Calculated properties

monoclinic C10H8N2S2 (P21/c), under 3 GPa pressure; r²SCAN+rVV10; electron effective mass m*: 1.10 m₀
trigonal TeAsBr (P3m1), with the lattice vectors of TeAsI; DFT-LDA; electron effective mass m*: 0.20 m₀
rhombohedral SrCa2Tl4O9 (R32); r2SCAN meta-GGA; electron effective mass m*: 0.31 m₀
GaAl7P2As6 (Pm); DFT-LDA (remark: doubtful); electron effective mass m*: 0.33 m₀
trigonal Al5InP2As4 (P3m1); DFT (PBEsol); electron effective mass m*: 0.33 m₀
rhombohedral Ag3CuSe2 (R-3m); DFT (PBEsol); electron effective mass m*: 0.30 m₀
cubic K2SnF6 (dipotassium hexafluorostannate) (Fm-3m); DFT (PBEsol); electron effective mass m*: 0.69 m₀
chalcopyrite magnesium silicon diphosphide (I-42d), ε_[100] = -0.5%, uniaxial; r2SCAN meta-GGA; electron effective mass m*: 0.35 m₀
tetragonal ScSiGeTaO8 (I-4m2); r2SCAN meta-GGA (remark: doubtful); electron effective mass m*: 2.08 m₀
BeAg2GeS4 (I-4); DFT (PBEsol); electron effective mass m*: 0.20 m₀
rhombohedral Cs3MoO3H3 (R3), with the lattice vectors of Cs3MoO3F3; AM05; electron effective mass m*: 1.04 m₀
orthorhombic Se (elemental selenium) (C2221), ε_[010] = -1%, uniaxial; rev-vdW-DF2; electron effective mass m*: 0.96 m₀
orthorhombic Na2NiCrF7 (Imma), (001) in-plane biaxial strain of -1.5%; DFT (PBEsol); electron effective mass m*: 2.46 m₀
cubic Rb2NaNF6 (Fm-3m); HSE06 hybrid DFT; electron effective mass m*: 1.40 m₀
trigonal PbMnZnF6 (P312); DFT (PBEsol); electron effective mass m*: 0.59 m₀
orthorhombic Cs2PbTe2 (Ibam), (001) in-plane biaxial strain of -1.2%; r2SCAN meta-GGA (remark: doubtful); electron effective mass m*: 1.30 m₀
orthorhombic BaTaNO2 (Imma); HSE06 hybrid DFT; electron effective mass m*: 0.34 m₀
CS2 (Cmce), at 3 GPa; r²SCAN+D3(BJ) (remark: doubtful); electron effective mass m*: 0.98 m₀
orthorhombic Cs2Na2NiPdSe4 (Pmm2); r²SCAN+rVV10; electron effective mass m*: 0.61 m₀
tetragonal RaAgSF (P4/nmm), +3% strain along [001], no Poisson relaxation; r2SCAN meta-GGA; electron effective mass m*: 0.30 m₀
A-type Y2O3 (P-3m1), -1.2% uniaxial strain along [1-100]; r2SCAN meta-GGA; electron effective mass m*: 0.80 m₀
cubic potassium metatantalate, under biaxial strain of +1% in the (110) plane, other dimensions fixed; r²SCAN-L; electron effective mass m*: 0.43 m₀ [observed: unstrained KTaO3 (perovskite, Pm-3m): electron mass 0.8 m_e (density-of-states, Seebeck coefficient)]
NaAu3HfTe4 (P-43m); rMS-RPBEl; electron effective mass m*: 0.12 m₀
monoclinic HgZn3SSe3 (Cm), (001) in-plane biaxial strain of +2.4%; r2SCAN meta-GGA; electron effective mass m*: 0.10 m₀
tetragonal Pb2ZnWO6 (lead zinc tungstate) (I4/m); WC; electron effective mass m*: 1.33 m₀
C24H15F6O8BiS8 (P-1); rVV10; electron effective mass m*: 2.50 m₀
rhombohedral Ba2MnGa2O6 (R-3m); DFT (PBEsol); electron effective mass m*: 0.20 m₀
C20H8S2 (P21/c), at 4.5 GPa; r²SCAN+D3(BJ); electron effective mass m*: 2.62 m₀
triclinic C14H12N2S4 (P-1); r²SCAN+D3(BJ) (remark: doubtful); electron effective mass m*: 2.20 m₀
rhombohedral GaAl4PSb4 (R3m); HLE16; electron effective mass m*: 0.11 m₀
monoclinic Ge7Si5 (Pm); DFT (PBEsol) (remark: doubtful); electron effective mass m*: 0.26 m₀
tetragonal Sr2Cu2CdO2Se2 (I4/mmm); GAM; electron effective mass m*: 0.11 m₀